Computed values

[PET-OMAD-S (machine-learned potential)] Ag2ZnGeS4 (I-42m): Voigt–Reuss–Hill shear modulus = 22.35 GPa, Hill-averaged Young's modulus = 60.38 GPa, elastic tensor component C11 = 80.90 GPa, elastic tensor component C12 = 56.74 GPa, elastic tensor component C13 = 59.49 GPa, elastic tensor component C33 = 98.15 GPa